Mg<sub>4</sub>P<sub>2</sub>O (I4/mmm) was studied in DFT-LDA, where its static permittivity equals 30.8.

Experiment gives TeO2 (amorphous) an optical gap of 3.79 eV (bulk glass). TeO2 (Pmc21) was studied in r2SCAN+D3(BJ), where its theoretical band gap equals 3.78 eV.